Within one-shot HSE06 on r²SCAN+rVV10 orbitals and geometries, a free-standing Hf0.5Zr0.5O2 slab (parent phase: polar orthorhombic Pca21, orientation: (100), cation layers: 6) (polar axis c, Hf and Zr in alternate planes, 1×2 cell, bare, doped with 1 Ge for Hf per 51 Å² cell, dopants in the outermost cation layer at the face with the lower vacuum level before doping) (remark: not checked against measurements; the doped film is only metastable) is found to have a solution energy (taking up rutile GeO2 and giving off monoclinic HfO2) of -0.595 eV per Ge.